Calculated properties

trigonal Ta3Nb3CN2 (P3m1) (biaxial ε∥ = -0.75%, (0001) plane) was studied in DFT-PBEsol, where its strain normal to the (0001) plane equals 0.630 %. Within DFT-PBEsol, BaSrZr2O6 (R3m) (+0.75% biaxial strain in the (0001) plane) is found to have a strain normal to the (0001) plane of -0.632 %. trigonal Hf2Zr3TiN6 (P3m1) (biaxial ε∥ = -1.2%, (0001) plane) was studied in DFT-PBEsol, where its strain normal to the (0001) plane equals 1.036 %. hexagonal TiMn2 (P6_3/mmc) (biaxial ε∥ = -1.2%, (0001) plane) was studied in DFT-PBE, where its strain normal to the (0001) plane equals 1.112 %. rhombohedral Ni3CuAl4 (R-3m) (biaxial ε∥ = +1%, (0001) plane) was studied in DFT-PBEsol, where its strain normal to the (0001) plane equals -0.457 %. hexagonal tungsten mononitride (WN) (P6_3/mmc) (biaxial ε∥ = -1.5%, (0001) plane) was studied in DFT-PBEsol, where its strain normal to the (0001) plane equals 0.872 %. trigonal ordered MoS0.25Se0.75Te (P3m1) (biaxial ε∥ = -0.8%, (0001) plane) was studied in PBE+D3(BJ), where its strain normal to the (0001) plane equals 0.350 %. Within DFT-PBEsol, C14 HfAl2 (P6_3/mmc) (biaxial ε∥ = -0.8%, (0001) plane) is found to have a strain normal to the (0001) plane of 0.422 %. Within DFT-PBE, trigonal TaV2MoCN3 (P3m1) (biaxial ε∥ = +1.2%, (0001) plane) is found to have a strain normal to the (0001) plane of -0.488 %. rhombohedral ordered Ge0.125Si0.875 (R3m) (biaxial ε∥ = +0.8%, (0001) plane) was studied in DFT-PBEsol, where its strain normal to the (0001) plane equals -0.349 %. rhombohedral ZrTi4V2N7 (R3m) (biaxial ε∥ = -1%, (0001) plane) was studied in DFT-PBE, where its strain normal to the (0001) plane equals 0.751 %. rhombohedral GaAl6As6Sb (R3m) (biaxial ε∥ = -0.5%, (0001) plane) was studied in DFT-PBE, where its strain normal to the (0001) plane equals 0.242 %.